First-principles data

We ran DFT (r2SCAN) on IrScY (P-62m) and found that its ΔHf is -0.83 eV/atom.

When a film, in (100) orientation, of Rh5V4 (approximately 8 Å thick, {110} in cubic notation) is calculated with DFT (PBEsol), the work function is 4.38 eV.

When SnCa3 (P6_3/mmc) is calculated with r2SCAN-L (remark: doubtful: it includes the strain energy of another functional's geometry), the ΔHf is -0.49 eV/atom.

We ran DFT (PBEsol) on Al3VO6 (Cm) and found that its maximum spin magnetic moment on a single atom is 1.826 μB.